First-principles data

Q: What does r²SCAN give for Si at an interstitial site ($\mathrm{Si_{i}}$) in Zr$_3$PbO in Cmcm, #63 (remark: with one O atom pushed out of its site)?
A: The volume change on inserting one Si atom is 30.7 Å³.

Q: What does r²SCAN give for Si at an interstitial site ($\mathrm{Si_{i}}$) in tetragonal Ru$_2$Ge$_3$?
A: The volume change on inserting one Si atom is 9.6 Å³ and the Si-induced change in net cell magnetic moment (one atom added) is 0.00 μ_B.

Q: What does r²SCAN give for Si at an interstitial site ($\mathrm{Si_{i}}$) in EuNiIn$_5$ in P4/mmm, #123?
A: The volume change on inserting one Si atom is 23.1 Å³ and the Si-induced change in net cell magnetic moment (one atom added) is 0.00 μ_B.

Task: estimate the r2SCAN+rVV10 result for Si at an interstitial site ($\mathrm{Si_{i}}$) in hexagonal CdTe.
Answer: volume change on inserting one Si atom 15.5 Å³ and Si-induced change in net cell magnetic moment (one atom added) 0.00 μ_B

Q: What does r²SCAN give for interstitial Si in ZnTi6N4 in Cmcm (remark: with one Zn atom pushed out of its site)?
A: The volume change on inserting one Si atom is 16.7 Å³.

Q: What does r²SCAN give for Si at an interstitial site ($\mathrm{Si_{i}}$) in PrMg$_5$ in P6/mmm, #191 (remark: 4f moments left out)?
A: The volume change on inserting one Si atom is 6.0 Å³ and the Si-induced change in net cell magnetic moment (one atom added) is 0.00 μ_B.

Task: estimate the r²SCAN result for Si at an interstitial site ($\mathrm{Si_{i}}$) in Mn$_3$C$_2$ in R-3c, #167.
Answer: volume change on inserting one Si atom 13.3 Å³ and Si-induced change in net cell magnetic moment (one atom added) -1.08 μ_B

Task: estimate the r²SCAN result for a Si interstitial in NdNi₆Ge₄ in No. 187 (remark: 4f moments left out).
Answer: volume change on inserting one Si atom 19.4 Å³ and Si-induced change in net cell magnetic moment (one atom added) 0.00 μ_B

Task: estimate the r²SCAN result for Si at an interstitial site ($\mathrm{Si_{i}}$) in FeNi$_7$ in Fm-3m, #225.
Answer: volume change on inserting one Si atom 19.1 Å³ and Si-induced change in net cell magnetic moment (one atom added) -1.88 μ_B

Q: What does r²SCAN give for Si at an interstitial site ($\mathrm{Si_{i}}$) in Ni$_4$B$_3$ in C2/c, #15 (remark: with one B atom pushed out of its site)?
A: The volume change on inserting one Si atom is 15.6 Å³.

Q: What does r²SCAN give for Si at an interstitial site ($\mathrm{Si_{i}}$) in Nb$_3$C in Pmmn, #59 (remark: with one C atom pushed out of its site)?
A: The volume change on inserting one Si atom is 19.4 Å³.

Q: What does r²SCAN give for Si at an interstitial site ($\mathrm{Si_{i}}$) in Sr$_2$GeO$_4$ in Pna2$_1$, #33?
A: The volume change on inserting one Si atom is 33.7 Å³ and the Si-induced change in net cell magnetic moment (one atom added) is 2 μ_B.